Calculated properties

Compound	Space group	Case	Theory	Result
AlCmO3	R-3c	-	DFT-r2SCAN	mean electron mass 14.02 m_e
Ti4NiP	No. 124	-	DFT-r2SCAN	energy of formation -0.6 eV/atom
LuBiTe3	No. 156	-	r²SCAN+D4	volume 34 Å³/atom
KFePO4	No. 2	-	r²SCAN+U	net moment 0.0 μB/atom
RbCu2S2	No. 87	-	DFT-r2SCAN	energy of formation -0.6 eV/atom
BaLaCoO4	No. 65	-	DFT-r2SCAN	density 6.87 g/cm³; cohesive energy 5.79 eV/atom; states at Fermi level 0.10 per eV per atom
yttrium fluoride (YF3)	No. 159	-	DD-r²SCANH with spin-orbit coupling	excess of the least direct gap over the band gap by DD-r2SCANH 0.00 eV
LaHfTaO6	No. 149	-	DFT-PBE	energy of formation -3.3 eV/atom
MgBe2Se3	C2	-	DFT-r2SCAN	volume 20 Å³/atom
Li5V2Mo3O10	No. 12	-	r²SCAN+U+rVV10	volume 10 Å³/atom
NaLiAl2Se4	No. 38	-	HSEsol	net moment 0.0 μB/atom
Ra3AsI3	Pmmm	compare: mixture	DFT-PBEsol	volume in PBEsol 48.60 Å³ per atom; formation energy in PBEsol -1.480 eV per atom
Hf6Nb2Ni2Al9	No. 187	-	DFT-r2SCAN	energy of formation -0.5 eV/atom
HfNH	No. 216	-	r²SCANh	net moment 0.0 μB/atom
TaPdGa	F-43m	-	DFT-r2SCAN	Bader charge of Pd -1.51 e
Zr2Ir2BiSb	P3m1	-	r²SCAN+D4, at 300 K with vibrations	volume at 300 K with vibrations by r2SCAN 21.69 Å³ per atom